* TaMn2IrCo2 (Pmma): DFT-PBE total magnetic moment per atom 0.00 μ_B/atom
* Rh2S3 (R-3c), P = 6 GPa: MACE-MPA-0 (machine-learned potential) (remark: without LO-TO splitting) highest phonon wavenumber at q = 0 (without LO–TO splitting) 341 cm^-1
* ordered GaSe0.5S0.5 (P6_3mc): PBEsol+D3 atomic volume 22.5 Å³/atom
* RuFe3C4 (R3): DFT (LDA) (remark: doubtful: the gap is so narrow that the bands may be inverted) conduction-band effective mass 1.26 m₀